[DFT (r2SCAN)] niobium molybdenum rhenium sulfide NbMo2ReS8 (Pmm2, No. 25), Mo_i (q = 0) defect, cell size N_atoms = 24 (remark: doubtful: the cells may differ in a second way, such as a distortion that only some of them made, so their differences needn't come from the stated change): density of states within about 0.4 eV of the Fermi level = 0.309 states/eV per atom
[DFT (PBEsol)] TiAl3-type Pd3In, Pt_Pd defect (site 1 of 2), 1 out of 24: density of states within about 0.4 eV of the Fermi level = 0.593 states/eV per atom
[DFT (PBEsol)] Sr2PtZn3Ga4 (P-4m2), neutral Ga vacancy (site 1 of 3), 30-atom cell: density of states within about 0.4 eV of the Fermi level = 0.448 states/eV per atom
[MS-PBEl] iridium molybdenum oxide IrMoO5 (Amm2, No. 38), Al_Ir defect, 1 out of 4 (remark: doubtful): density of states within about 0.4 eV of the Fermi level = 0.310 states/eV per atom
[HISS] La-Rh-Zn compound LaRh2Zn5 (Immm, No. 71): density of states within about 0.4 eV of the Fermi level = 0.364 states/eV per atom
[hybrid DFT (HSE06)] zirconium platinum nickel germanide Zr2PtNiGe4 (Pm, No. 6), Ni_Ge (q = 0) defect (next to 3 Ge, 2 Ni, 1 Pt and 3 Zr), cell size N_atoms = 32: density of states within about 0.4 eV of the Fermi level = 0.329 states/eV per atom
[HSEsol] Ti5MoSe8 (P-1), close pair: density of states within about 0.4 eV of the Fermi level = 0.399 states/eV per atom
[DFT (r2SCAN)] Co-Pt-Ni compound Co5Pt3Ni6 (P3m1, No. 156), Al_Ni defect (site 5 of 6), doped with 4.17% aluminum: density of states within about 0.4 eV of the Fermi level = 0.983 states/eV per atom, spin polarisation near the Fermi level = -68.15 %, net spin moment of the cell = 58.36 μB, largest spin moment on one atom = 2.111 μB
[r2SCAN+SOC] Ta4Nb2C3 (P31m), neutral Nb vacancy, 27-atom cell: density of states within about 0.4 eV of the Fermi level = 0.388 states/eV per atom
[DFT (PBEsol)] Zr4C3P (R-3m): density of states within about 0.4 eV of the Fermi level = 0.185 states/eV per atom
[r2SCAN+rVV10+SOC] Ta5BGe3 (P63/mcm, No. 193), V_Ge (q = 0) defect, cell size N_atoms = 36: density of states within about 0.4 eV of the Fermi level = 0.378 states/eV per atom
[DFT (r2SCAN)] SrMg6Au4 (P-6m2), neutral Mg-on-Au antisite (9-fold site), 33-atom cell: density of states within about 0.4 eV of the Fermi level = 0.427 states/eV per atom
[hybrid DFT (HSE06)] titanium iridium silicide Ti2IrSi2 (C2/m, No. 12), Ru_Ir defect, 1 out of 6: density of states within about 0.4 eV of the Fermi level = 0.459 states/eV per atom
[DFT (PBEsol)] L21 MnFe2Si, Ag_Si defect, 1 out of 8: density of states within about 0.4 eV of the Fermi level = 0.820 states/eV per atom, spin polarisation near the Fermi level = 73.11 %, net spin moment of the cell = 21.07 μB, largest spin moment on one atom = 2.459 μB
[DFT (r2SCAN)] Ba3PbCu4Te8 (I4mm): density of states within about 0.4 eV of the Fermi level = 0.254 states/eV per atom
[WC] SnGeSe4, freestanding sheet: density of states within about 0.4 eV of the Fermi level = 0.237 states/eV per atom